Simulation summary

Calculations on triclinic AlGa2Zn6 [P-1] with DFT-r2SCAN yield a computed band gap of 0.00 eV.
With r2SCAN+SOC, we obtain for trigonal CsGaMo2O8 [P-3m1] a VB spin splitting of 0.00 meV, a k-linear spin-splitting coefficient of the valence band of 0.00 eV Å, a conduction-band spin splitting of 0.00 meV and a spin-splitting coefficient α for conduction electrons of 0.00 eV Å.
Calculations on Tl3Mg2VF9 [P-3m1] with r2SCAN+U yield a net magnetization of 0.20 μ_B/atom.
Calculations on monoclinic Cu2MnNa2S4 [C2/m] with DFT-r2SCAN yield a worst-axis ρ0λ of 384 ×10⁻¹⁶ Ω m².
With DFT-r2SCAN, we obtain for monoclinic In6S7 [P21/m] an energy offset between the first and second valence bands of 0.49 eV.
Calculations on monoclinic Au5Sb [C2/m] with DFT-r2SCAN yield an Au 5d partial density of states at the Fermi level per eV per Au atom of 0.11, a Sb 5s partial density of states at the Fermi level per eV per Sb atom of 0.069 and a Sb 5p partial density of states at the Fermi level per eV per Sb atom of 0.65.
Calculations on tetragonal FGdSe [P4/nmm] with r2SCAN shifted to the HSE06 gap yield a static refractive index n(0) of 2.52, a clamped-ion dielectric permittivity ε(∞) of 6.33, a 589 nm refractive index of 2.75, a long-wavelength birefringence of 0.220, a birefringence at a wavelength of 589 nm of 0.354 and a direct optical absorption onset E_onset at 1 μm⁻¹ of 2.24 eV.
Calculations on tetragonal Cu2InLa3 [P4/mmm] with DFT-r2SCAN yield a reflectance at a wavelength of 450 nm of 54 %, a reflectance at a wavelength of 550 nm of 58 %, a reflectance at a wavelength of 633 nm of 53 % and a reflectance at a wavelength of 650 nm of 53 %.
With DFT-HSE06, we obtain for orthorhombic AlCrF8Na2 [Cmmm] a computed band gap of 5.17 eV.
Calculations on Sr3In2As4 [C2/m] with r2SCAN+rVV10 yield a mean atomic volume of 29.7 Å³ per atom.
With r2SCAN+U, we obtain for NaCrHf2F11 [P-1] a formation enthalpy of -3.69 eV/atom.
With DFT-r2SCAN, we obtain for TaMnNiPt [Pmmm] an interband imaginary permittivity ε″ at 3 eV of 25 and an interband imaginary permittivity ε″ at 5 eV of 9.1.
Calculations on rhombohedral Al5Ba6N [R-3c] with DFT-r2SCAN yield a mean atomic volume of 33.5 Å³ per atom.
Calculations on Ti2Rh5GaB2 [P4/mbm] with DFT-r2SCAN yield a 3d orbital population per Ti atom (occupied states) of 2.7, a titanium 3d band centre (filled states only, Fermi level at zero) of -2.64 eV, a 4d orbital population per Rh atom (occupied states) of 8.2, a rhodium 4d band centre (filled states only, Fermi level at zero) of -3.75 eV, a 4s orbital population per Ga atom (occupied states) of 1.1 and a gallium 4s band centre (filled states only, Fermi level at zero) of -8.04 eV.
Calculations on Na2NiRh3F12 [R-3m] with DFT-HSE06 yield a computed band gap of 0.00 eV.
With r2SCAN shifted to the HSE06 gap, we obtain for trigonal AgAlCuF6 [P-31c] a static refractive index n(0) of 1.51, a clamped-ion dielectric permittivity ε(∞) of 2.28, a 589 nm refractive index of 1.54, a long-wavelength birefringence of 0.055, a birefringence at a wavelength of 589 nm of 0.066 and an Abbe's number of 17.
Calculations on trigonal N2NbSn2Ti3 [P3m1] with DFT-r2SCAN yield an unscreened Drude plasma frequency ħω_p of 5.02 eV, a minimum unscreened plasma energy over polarizations of 3.29 eV, a lowest plasmon energy ħω_pl of 15.98 eV, a −Re(ε)/Im(ε) at a wavelength of 633 nm of 0.16, a solar absorptance of an opaque sample of 40 % and a visible light transmission (VLT) through a 10 nm film of 27 %.
Calculations on double perovskite Ca2CrMoO6 with r2SCAN+U yield a principal component of the electric field gradient at the calcium site of -2.53 ×10²¹ V/m², a Ca-site field-gradient asymmetry parameter of 0.35, an absolute value of eQV_zz/h at the calcium nucleus of 2.49 MHz, a highest zero-field quadrupole resonance frequency of the Ca nuclei of 0.527 MHz, a principal component of the electric field gradient at the chromium site of 3.30 ×10²¹ V/m² and a Cr-site field-gradient asymmetry parameter of 0.15.
With DFT-r2SCAN, we obtain for trigonal IrPd2Sb6 [P-31m] a color coordinate L* of 83, a color coordinate a* of 0.00, a CIELAB yellow-blue coordinate b* of 0.00 and a C* (CIELAB color) of 0.00.
Calculations on Hf2MnRu [P4/mmm] with DFT-r2SCAN yield a nearest-neighbour Hf–Ru distance of 2.79 angstrom and a nearest-neighbour Hf–Mn distance of 2.83 angstrom.
With DFT-r2SCAN, we obtain for κ-carbide AlCCo3 a Co 3d partial density of states at the Fermi level per eV per Co atom of 0.47, an Al 3p partial density of states at the Fermi level per eV per Al atom of 0.11 and a C 2p partial density of states at the Fermi level per eV per C atom of 0.17.
Calculations on monoclinic BaCuF6Pd [C2] with r2SCAN+U yield a mean net atomic charge of Ba from Bader analysis of 1.77 e, a mean net atomic charge of Cu from Bader analysis of 1.44 e, a mean net atomic charge of Pd from Bader analysis of 1.30 e and a mean net atomic charge of F from Bader analysis of -0.75 e.
Calculations on rhombohedral AtCsF2 [R-3m] with DFT-r2SCAN yield an ab-plane effective electron mass of 1.1 m0 and a c-axis electron effective mass of 0.66 m0.
Calculations on orthorhombic AlCaF5 [Immm] with r2SCAN shifted to the HSE06 gap yield a static refractive index n(0) of 1.37, a clamped-ion dielectric permittivity ε(∞) of 1.89, a 589 nm refractive index of 1.38, a long-wavelength birefringence of 0.011, a birefringence at a wavelength of 589 nm of 0.011 and an Abbe's number of 120.
With r2SCAN+rVV10, we obtain for AcSBr [P21/c] a Br 4p-band center vs. VBM (occupied states) of -2.35 eV.
With DFT-r2SCAN, we obtain for NbV2Ga4 [I4/mmm] an incompressibility of 138 GPa.
Calculations on hexagonal Ir12Mg2P7 [P-6] with DFT-r2SCAN yield a real part ε1 of the complex permittivity for 633 nm light of 11 and an imaginary part of the relative permittivity at 633 nm of 18.
With DFT-r2SCAN, we obtain for SrPdAs [I41md] a formation enthalpy of -1.08 eV/atom.
Calculations on monoclinic AuCu2Sr2 [C2/m] with DFT-r2SCAN yield a total DOS at the Fermi energy calculated with SOC of 0.43 per eV per atom.
Calculations on KTlO [C2/m] with r2SCAN shifted to the HSE06 gap yield an index of refraction at 589 nm for light polarized 31° from the c-axis of 2.37, an index of refraction at 589 nm along a principal axis tilted 47° from a of 2.39 and a n (E ∥ b, λ = 589 nm) of 2.41.
With DFT-r2SCAN, we obtain for orthorhombic Mo5W7 [Cmmm] a W 5d partial density of states at the Fermi level per eV per W atom of 0.37 and a Mo 4d partial density of states at the Fermi level per eV per Mo atom of 0.43.
With DFT-r2SCAN, we obtain for Y6C2NTe3 [C2/m] a real part ε1 of the complex permittivity for 633 nm light of 11 and an imaginary part of the relative permittivity at 633 nm of 7.6.